BiIn2Sb (P-4m2, tetragonal) | WC (remark: doubtful: it includes the strain energy of another functional's geometry) | enthalpy of mixing ΔH_mix from the F-43m end members InSb and InBi 4.954 meV per atom